DFT results

CdSc2O4 (space group Fd-3m) by PBEsol (remark: without LO-TO splitting) => top zone-centre optical mode 625 cm^-1
AlGaNP (space group Pmm2) by PET-MAD-S 1.6 (machine-learned potential) (remark: without LO-TO splitting) => top zone-centre optical mode 576 cm^-1